compound; case; theory; remark; result
amorphous Ga2O3; "O atom (neighbours Ga at 1.91 Å (which has 4 O), Ga at 1.93 Å (5 O), Ga at 2.24 Å (5 O), Ga at 2.27 Å (5 O); 1.55 Å from the defect) at an O vacancy (charge +2; the missing O was bonded to 3 Ga; nearest metals Ga at 1.7 Å, Ga at 2.0 Å, Ga at 2.8 Å, Ga at 3.3 Å and Ga at 3.3 Å), broadening width 1 eV, energies corrected to reproduce the experimental peak in ZnO"; LAK with a full core hole on r²SCAN geometries; "not checked against measurements; a learned potential made the glass; includes a lasting rearrangement of the glass"; "O K-edge XANES peak height (absolute cross section, peak 1 of 2) 1.44 Mb; O K-edge XAS intensity at the top of peak 2 of 2 (as a cross section) 0.91 Mb"
indium gallium oxide (amorphous, 2 In per 1 Ga); O atom (neighbours Ga at 1.90 Å (which has 5 O), Ga at 1.98 Å (6 O), In at 2.25 Å (6 O), In at 2.29 Å (6 O)), non-defective cell, melt-quench realization 2, spectrum broadened by 1 eV, photon energies calibrated using the experimental ZnO peak; LAK with a full core hole on r²SCAN geometries; "not checked against measurements; a learned potential made the glass"; "O K-edge XANES peak height (absolute cross section, peak 1 of 2) 1.22 Mb; O K-edge XAS intensity at the top of peak 2 of 2 (as a cross section) 0.81 Mb"
a-In–Ga–Zn–O with cation ratio In:Ga:Zn = 1:3:2; O atom (neighbours Ga at 1.81 Å (which has 4 O), Zn at 1.95 Å (4 O), In at 2.11 Å (5 O)), non-defective cell, melt-quench realization 7, spectrum broadened by 1 eV, photon energies calibrated using the experimental ZnO peak; r²SCAN with half a core hole; "not checked against measurements; a learned potential made the glass"; "O K-edge XANES peak height (absolute cross section, peak 1 of 3) 1.11 Mb; O K-edge XAS intensity at the top of peak 2 of 3 (as a cross section) 0.82 Mb; O K-edge XANES intensity at the top of peak 3 of 3 (as a cross section) 0.74 Mb"
indium zinc oxide (amorphous, 1 In per 2 Zn); O atom (neighbours Zn at 1.92 Å (which has 4 O), Zn at 1.96 Å (4 O), In at 2.05 Å (5 O), In at 2.40 Å (6 O)), non-defective cell, melt-quench realization 7, spectrum broadened by 1 eV, photon energies calibrated using the experimental ZnO peak; r²SCAN with half a core hole; "not checked against measurements; a learned potential made the glass"; "O K-edge XANES peak height (absolute cross section, peak 1 of 3) 0.94 Mb; O K-edge XAS intensity at the top of peak 2 of 3 (as a cross section) 0.87 Mb; O K-edge XANES intensity at the top of peak 3 of 3 (as a cross section) 0.64 Mb"